Calculated properties

Cs2SrI2Cl2 (I4/mmm)
functional: r²SCAN+rVV10
ΔH_f: -2.26 eV atom⁻¹

Sr₂IO₆ (P4/mnc)
functional: r2SCAN
ΔH_f: -1.65 eV atom⁻¹

Sr2LaPaN4 (P2/m)
functional: r2SCAN
ΔH_f: -1.48 eV atom⁻¹

C₇H₈N₂ (I4̄)
functional: r²SCAN+rVV10
ΔH_f: -0.06 eV atom⁻¹

Cu₄Ge (Imma)
functional: r2SCAN
ΔH_f: 0.06 eV atom⁻¹

AlW₄Se₈ (F4̄3m)
functional: r2SCAN
ΔH_f: -0.57 eV atom⁻¹

Ca₂Mg₂As₃ (C2/m)
functional: r2SCAN
ΔH_f: -1.14 eV atom⁻¹

Pd₅HgS (P4/mmm)
functional: r2SCAN
ΔH_f: -0.24 eV atom⁻¹

Pd₅CuAg₄ (P4/mmm)
functional: r2SCAN
ΔH_f: -0.07 eV atom⁻¹

Co₂Rh₅Pt₂ (C2/m)
functional: r2SCAN
ΔH_f: -0.03 eV atom⁻¹

Cs2YZn3F12 (R-3m)
functional: r2SCAN
ΔH_f: -3.00 eV atom⁻¹

ZrTaGa₂ (Pnma)
functional: r2SCAN
ΔH_f: -0.47 eV atom⁻¹